Computed values

TaWO5 (space group No. 15) by r²SCAN+U → crystal density 8.67 g/cm³, decomposition energy (negative if stable) 29 meV/atom
Fe28Ga5Te8 (space group No. 83) by r2SCAN → crystal density 6.62 g/cm³, decomposition energy (negative if stable) 126 meV/atom, energy of cohesion 3.98 eV/atom, N(E_F) 0.47 per eV per atom